{"compound": "KGeVCl6", "space_group": "P312", "method": "PET-OMat-S (machine-learned potential)", "polycrystalline shear modulus in the Voigt-Reuss-Hill approximation [GPa]": 6.06, "Hill Young's modulus EH [GPa]": 16.17, "elastic constant C11 [GPa]": 33.17, "elastic constant C12 [GPa]": 21.28, "elastic constant C13 [GPa]": 9.77, "elastic constant C33 [GPa]": 15.76}
{"compound": "Sn4TiS10", "space_group": "P-3m1", "system": "neutral Ti self-interstitial, 45-atom cell, from the pure elements", "method": "GAM", "remark": "doubtful: it includes the strain energy of another functional's geometry", "E_form [eV]": -0.19}